Computed values

According to HSE06 on r²SCAN geometries, a Zn atom (bonded to 4 O at 1.91 to 2.02 Å) in amorphous In-Ga-Zn-O (In:Ga:Zn = 3:1:1) (quenched sample no. 6, free of defects) (remark: such values missed their lab check; a learned potential made the glass) has a C_Q(⁶⁷Zn) of 16.0 MHz. According to HISS, the $\mathrm{Zn_{Si}}$–$\mathrm{Zn_{Si}}$ pair in diamond cubic Si in Fd-3m (overall spin moment 2 μB when the defect charge is 0, 1 μB when it is -1) (remark: the spin is unsure; such barriers missed their lab check, and real ones can be far lower) has a Marcus-theory energy barrier to hole capture, initial charge -1 of 0.30 eV. At the G0W0@ωB97X-D3(BJ)//ωB97X-D3(BJ) level, gaseous La(NH2)(OiPr)2 (name: amidodiisopropoxolanthanum) (remark: not checked against measurements) shows a binding energy of occupied level 19 counted down from the HOMO, degenerate levels counted once of 25.1 eV, a binding energy of occupied level 20 counted down from the HOMO, degenerate levels counted once of 25.1 eV, a binding energy of occupied level 21 counted down from the HOMO, degenerate levels counted once of 25.7 eV and a binding energy of occupied level 22 counted down from the HOMO, degenerate levels counted once of 29.4 eV. According to DFT (r2SCAN), an extra Ag atom in amorphous Ru72B28 (relaxed from the largest voids, mean over sites) (remark: this method missed its lab check; a learned potential made the glass; single hops understate the barrier to diffusion) has a min E$_m$ (single hop) of 2.12 eV. According to RPBE//r²SCAN+rVV10, the reaction Ti* + 4 F* + 2 HI(g) → Ti vacancy + TiF2I2(g) + 2 HF(g) at a top Ti atom (originally bonded to 4 O and 2 F) on fluorinated anatase TiO$_2$(101) (10.3 F nm⁻²) (surface unit cell of 1.16 nm²) (remark: r2SCAN+rVV10 missed its lab check on which materials etch) has an overall energy of reaction per atom etched of 1.85 eV. At the LAK on r²SCAN geometries level, a Zn atom (bonded to 4 O; 3.57 Å from the defect) at an O vacancy holding one H (charge +1; as H on metal; the missing O was bonded to 1 In, 1 Ga and 2 Zn; nearest metals Zn at 1.8 Å, Zn at 1.9 Å, In at 2.2 Å, Ga at 2.3 Å and Zn at 3.4 Å) in amorphous In-Ga-Zn-O (In:Ga:Zn = 2:1:3) (remark: such values missed their lab check; a learned potential made the glass) shows a C_Q(⁶⁷Zn) of -20.2 MHz. According to LAK with a full core hole on r²SCAN geometries, an O atom (neighbours In at 2.16 Å (which has 5 O), In at 2.17 Å (6 O), In at 2.28 Å (4 O), In at 2.59 Å (5 O); 3.4 Å from the defect) at an O vacancy (charge 0; the missing O was bonded to 2 In and 2 Ga; nearest metals In at 2.1 Å, In at 2.1 Å, Ga at 2.1 Å, Ga at 2.4 Å and In at 3.5 Å) in amorphous In-Ga-Zn-O (In:Ga:Zn = 3:2:1) (remark: such values missed their lab check; a learned potential made the glass) has an O K-edge onset energy relative to that of the same atom in the defect-free cell of -0.71 eV and a ΔE$_{centroid}$ (O K-edge XAS, relative to the same atom without the defect) of 0.05 eV. At the DFT (r2SCAN) level, diffusion of the interstitial N along the coincidence interface of tetragonal WSi2(110) with N-terminated TiN(111) (matched at 4:9 surface cells, rotated by 0.2°, TiN strained by 1.2% and 0.4%) (remark: this method missed its lab check; an idealized interface; some host atoms leave their sites in the lowest form) shows an activation energy for migration along [-111] of 1.82 eV, a migration barrier in the plane, perpendicular to [-111] of 2.24 eV, a lowest-direction migration energy relative to bulk of 0.93 eV and a migration barrier in the easiest direction minus the bulk's, plus the segregation energy of -2.84 eV.